Within PBEsol, the polar Pca2₁ phase of HfO2 with 6.25 cat.% Sc and 6.25 cat.% P (σ = 0, single SQS configuration, Hf28Sc2P2O64) (remark: not checked against measurements; uncertain, as one strain is very soft) is found to have a bulk modulus (Voigt–Reuss–Hill average) of 179 GPa and an isotropic aggregate shear modulus, (GV + GR)/2 of 79 GPa.
polar Pca2₁ Hf0.5Zr0.5O2 with cation-site Sc and anion-site Cl fractions of 6.25% and 3.12% respectively (σ = 0, single SQS configuration, Hf15Zr15Sc2O62Cl2) was studied in r2SCAN (remark: not checked against measurements), where its bulk modulus (Voigt–Reuss–Hill average) equals 194 GPa and its isotropic aggregate shear modulus, (GV + GR)/2 equals 104 GPa.